Computed values

Formula & Space group & Theory & Frequency of the lowest Γ-point optical mode (negative values denote imaginary frequencies) [cm⁻¹] \\
\hline
CoTa3 & P4/mmm & HSE06 & 101.0 \\